With r²SCAN, we obtain for tetragonal Ir3Ga2Al (space group #123) a DOS near E_F (about ±0.2 eV) of 0.348 states/eV per atom, a Drude plasma energy ħω_p averaged over directions of 4.450 eV, a basal-plane Drude plasma energy ħω_p of 4.489 eV, a Drude plasma energy ħω_p along the c axis of 4.372 eV, an orientation-averaged ρλ product of 20.76 10⁻¹⁶ Ω m² and a resistivity–mean free path product in the basal plane of 20.28 10⁻¹⁶ Ω m².